{"compound": "Ru", "space_group": "P6_3/mmc", "system": "decohesion at a (0001) layer of gallium atoms substituting for ruthenium, Ga coverage 3.95 atoms nm⁻² or 1 per 4 primitive 1×1 cells, no net cell charge, cleavage through a 2.13 Å interlayer gap", "method": "RPBE on rescaled r²SCAN geometries", "remark": "the same calculation in r2SCAN missed its lab check; may be of another magnetic state", "change in the relaxed work of separation per Ga atom (its segregation energy from the crystal to the new surface, negative if it embrittles) [eV]": -1.28, "relative change in the relaxed work of separation (from the pure crystal's) [%]": -16.3}